Ir2Cu2Zn5 [P-1, #2] by r²SCAN => bare conduction-electron plasma energy Ep 4.90 eV, lowest principal unscreened plasma frequency 3.60 eV, lowest plasmon frequency 16.11 eV, Q_LSP (−ε′/ε″) at 633 nm 0.03, fraction of incident sunlight absorbed by an opaque specimen 40 %, visible light transmission (VLT) through a 10 nm film 21 %
Ca3Ag2Au2 [Cmmm, #65] by r²SCAN => bare conduction-electron plasma energy Ep 4.87 eV, lowest principal unscreened plasma frequency 4.57 eV, lowest plasmon frequency 8.99 eV, Q_LSP (−ε′/ε″) at 633 nm 1.1, fraction of incident sunlight absorbed by an opaque specimen 32 %, visible light transmission (VLT) through a 10 nm film 48 %